Calculated properties

CaO in Fm-3m, in tension along [110], other stresses relaxed by r2SCAN (remark: past the first instability in r2SCAN) => transverse strain (perpendicular to the load and to [001], at 17.5% tensile strain) -1.4 %, transverse strain (perpendicular to the load and to [001], at 20% tensile strain) -1.2 %, transverse strain (perpendicular to the load and to [001], at 22.5% tensile strain) -1.0 %, transverse strain (perpendicular to the load and to [001], at 25% tensile strain) -0.7 %, transverse strain (perpendicular to the load and to [001], at 27.5% tensile strain) -0.3 %, transverse strain (perpendicular to the load and to [001], at 30% tensile strain) 0.1 %
4H-SiC, Ga_Si-N_C, lowest formation energy configuration for each q by HSE06 (remark: not checked against measurements) => lowest principal value of the elastic dipole (positive if it expands the crystal) (charge 0) 2.1 eV, middle principal value of the elastic dipole (positive if it expands the crystal) (charge 0) 2.1 eV, highest principal value of the elastic dipole (positive if it expands the crystal) (charge 0) 2.3 eV
HfSiO4 in I41/amd, Al on Si's site next to F on O's site, charge -1, spin 1/2, about Cs symmetry, nucleus: O with 1 Si at 1.60 Å and 2 Hf at 2.14 to 2.18 Å, 2.14 Å from the atom with the most spin by DD-PBE0 on HSE06 geometries (remark: this charge is never the stable one) => isotropic ¹⁷O hyperfine coupling a 8.20 MHz, axial ¹⁷O hyperfine coupling b (A∥ = a + 2b) -2.28 MHz, net spin on the atom (in its Voronoi cell) 0.052 electrons
Al/P co-substituted Pca2₁ Hf0.5Zr0.5O2 (Al on 6.25% of cation sites, P on 6.25% of cation sites), fully relaxed, one Hf14Zr14Al2P2O64 special quasirandom structure (SQS), single-domain, x_1 along the long axis and x_3 along P, with P referenced to fluorite by r2SCAN+rVV10 (remark: not checked against measurements; uncertain, as one strain is very soft; functionals disagree widely) => piezoelectric constant d33 0.2 pm/V
B diffusion along the Σ19 (116)[1-10] symmetric tilt grain boundary in bcc W by r2SCAN (remark: this method missed its lab check) => activation energy including any defect formation (along [1-10]) 1.52 eV
Mo(110), with half a layer of O in threefold hollows (2×1), Cl atom (bonded to 3 Mo of the surface) of reacted WCl5 (split into Cl4W (on Mo and O) and Cl (on Mo)), coverage 0.89 per nm² by PBEsol ΔSCF on r2SCAN+rVV10 geometries (remark: its lab check passed, but had no case like this; other products may be lower) => core-level Cl 2p3/2 binding energy (from the Fermi level, calibrated to one measured line) 199.00 eV
CF3C(O)CHC(CF2)OH* → CF2C(O)CHC(CF3)O* + H* on Al/Cu-terminated η2-CuAl(001) (axes b < c < a) by optB88-vdW//rev-vdW-DF2 (remark: not checked against measurements) => reaction energy (each species adsorbed separately) -0.88 eV
fcc Al Σ5 (310)[001] symmetric tilt grain boundary with Zn segregant, on Al sites, solute coverage 0.99 atoms/nm² by LAK + Landauer transport (remark: the same calculation in r2SCAN missed its lab check on pure metals' clean boundaries; may not be converged) => specific resistance added to the clean boundary's 0.009 fΩ m², specific resistance 0.359 fΩ m², mean electron reflection probability 33.6 %, Landauer conductance per area 0.9355 ×10¹⁵ S/m²